Calculated properties

Task: estimate the HSE06@PBE result for BiYO2Te [I4mm].
Answer: calculated E_g (direct) 2.359 eV

Task: estimate the PBE+D3(BJ) result for a nanosheet of TiAsCl [P3m1] (3 layers).
Answer: calculated E_g (direct) 0.737 eV

Task: estimate the PBE0@PBE result for the (11-20) surface of Mg3SSe2 [P3m1] (4.1 Å film).
Answer: calculated E_g (direct) 4.526 eV

Q: What does HSE06 hybrid DFT give for the (100) surface of tetragonal rutile SnO2 (9.7 Å film)?
A: The calculated E_g (direct) is 2.991 eV.
As measured, bulk SnO2 (P42/mnm) has a band gap of 3.6 eV (bulk).

Task: estimate the HSE06 hybrid DFT result for the (11-20) surface of wurtzite HgTe (4.6 Å film).
Answer: calculated E_g (direct) 2.324 eV
In experiments on bulk HgTe (F-43m), the band gap is 0.0 eV (300 K).

Task: estimate the HSE06@PBE result for the (110) surface of RbInS2 [I-42d] (5.2 Å film).
Answer: calculated E_g (direct) 3.655 eV

Q: What does HSE06@PBE give for the (10-10) surface of 4H-ZnS [P63mc] (16.7 Å film)?
A: The calculated E_g (direct) is 2.964 eV.
Measurements on bulk ZnS (4H, P63mc) find a band gap of 3.85 eV.

Task: estimate the HSE06@PBE result for the (11-20) surface of ordered CdSe0.5Te0.5 [P3m1] (8.9 Å film).
Answer: calculated E_g (direct) 2.227 eV